Crystal, Case, Method, Remark, Result
bare amorphous HfO2, "etch step *HfBr3 + HBr(g) → *HfBr3-Br + H (on 1 O), where Br is shared with Hf and Hf (HBr splitting its H-Br bond; once the site has reacted with 3 HBr), 1.19 nm² cell", r2SCAN+rVV10, one patch of a glass that a learned potential made, ZPE correction to the adsorption energy before reaction 0.03 eV
"(11-20) face of AlN, otherwise bare", "reaction H2(g) + Cl* → H* + HCl(g) (exchange with a surface group; the molecule's H atom bonds to the surface group's Cl atom, and the rest of the molecule stays on the surface) at a surface Al atom, one N neighbour carrying H, 1.07 nm² slab cell", r2SCAN+rVV10, -, "ZPE correction to the pre-reaction adsorption energy 0.12 eV; ΔE_ZPE of reaction, separated products minus separated reactants 0.07 eV"